{"formula": "CsInCl3", "sg": "Fm-3m", "xc": "HSE06, on r2SCAN+rVV10's cells", "pressure coefficient of the HSE06 band gap [meV per GPa]": -294.4}
{"formula": "K₂Cr₃As₃", "sg": "Pm", "xc": "r²SCAN", "mass density [g/cc]": 3.95, "energy of cohesion [eV atom⁻¹]": 3.04, "density of states at the Fermi level [per eV per atom]": 0.22}
{"formula": "SrMg₂P₂", "sg": "I4/mmm", "xc": "HSE", "E_f [eV atom⁻¹]": -0.95}
{"formula": "SrCeN₂", "sg": "R3̄m", "xc": "r²SCAN", "E_f [eV atom⁻¹]": -1.40}
{"formula": "Th4Ni4Si7", "sg": "Cmcm", "xc": "r²SCAN", "volume [A^3/atom]": 17.8}
{"formula": "NaBH₄", "sg": "P4₂/nmc", "xc": "GGA-PBE", "shear elastic modulus [GPa]": 9.6, "modulus of elasticity [GPa]": 25}
{"formula": "Na₂RhAs", "sg": "Cmcm", "xc": "r²SCAN", "mass density [g/cc]": 4.41, "decomposition energy ΔEd (compound minus competing phases) [meV atom⁻¹]": 167, "energy of cohesion [eV atom⁻¹]": 2.95, "density of states at the Fermi level [per eV per atom]": 0.30}
{"formula": "SnBiAsTe", "sg": "P3m1", "xc": "r2SCAN+rVV10", "magnetic moment per atom [μ_B/atom]": 0.00}
{"formula": "Cs₃NbS₄", "sg": "Pnma", "case": "species: NbS3 S, start: crystal", "xc": "r2SCAN+rVV10", "energy given off on taking up solid NbS3 [eV per formula unit of NbS₃]": 0.08, "NbS₃ uptake by weight in the first reaction step [%]": 54.9, "exothermicity of reaction with solid S [eV per S atom]": 0.05, "first-step mass gain due to S uptake [%]": 27.2}
{"formula": "Nb₅Cu₄Si₄", "sg": "I4/m", "xc": "r²SCAN", "mass density [g/cc]": 7.42, "decomposition energy ΔEd (compound minus competing phases) [meV atom⁻¹]": -13, "energy of cohesion [eV atom⁻¹]": 5.65, "density of states at the Fermi level [per eV per atom]": 0.28}
{"formula": "Li₂SrTiO₄", "sg": "I4̄2m", "xc": "an optimally tuned hybrid (PBE-based, with a spin-orbit correction)", "theoretical Eg^dir − Eg (optimally tuned hybrid) [eV]": 0.04}
{"formula": "Ag₂Mn₃F₁₂", "sg": "C2", "xc": "GGA-PBE", "E_f [eV atom⁻¹]": -2.04}
{"formula": "Pb₂AlTaO₆", "sg": "Fm3̄m", "xc": "r²SCAN", "E_f [eV atom⁻¹]": -2.43}
{"formula": "Na2Au3In", "sg": "Pmna", "xc": "r²SCAN", "volume [A^3/atom]": 21.2}
{"formula": "Mn5Pt4Sb4", "sg": "P-43m", "xc": "GGA-PBE", "volume [A^3/atom]": 19.1}
{"formula": "K₃VSe₄", "sg": "I4̄3m", "xc": "GGA-PBE", "magnetic moment per atom [μ_B/atom]": 0.00}
{"formula": "LaCu₃Mn₄O₁₂", "sg": "P1̄", "xc": "r²SCAN", "volume [A^3/atom]": 9.8}
{"formula": "AgMg₂InTe₄", "sg": "P4̄2m", "xc": "HSEsol", "theoretical bandgap [eV]": 1.50}
{"formula": "Cu₂SnO₂", "sg": "P2₁/c", "xc": "r²SCAN", "magnetic moment per atom [μ_B/atom]": 0.00}
{"formula": "Mn₃Ni₆Ge₄", "sg": "P6/mmm", "xc": "r²SCAN", "E_f [eV atom⁻¹]": -0.12}
{"formula": "CsCuCrF₆", "sg": "P4₁", "xc": "r²SCAN", "E_f [eV atom⁻¹]": -2.73}
{"formula": "Ta₂MoB₄", "sg": "Imm2", "xc": "r²SCAN", "mass density [g/cc]": 11.84, "decomposition energy ΔEd (compound minus competing phases) [meV atom⁻¹]": 7, "energy of cohesion [eV atom⁻¹]": 7.33, "density of states at the Fermi level [per eV per atom]": 0.33}
{"formula": "Nb₄VGeB₂", "sg": "I4/mcm", "xc": "r²SCAN", "mass density [g/cc]": 7.77, "decomposition energy ΔEd (compound minus competing phases) [meV atom⁻¹]": -26, "energy of cohesion [eV atom⁻¹]": 6.54, "density of states at the Fermi level [per eV per atom]": 0.43}
{"formula": "nantokite (CuCl)", "xc": "r²SCAN", "mass density [g/cc]": 4.28, "decomposition energy ΔEd (compound minus competing phases) [meV atom⁻¹]": 53, "energy of cohesion [eV atom⁻¹]": 3.15, "expt.": "density = 4.14 g/cm³ (cubic, 298 K), cohesive energy = 143 kcal/mol (four-coordinate structure)"}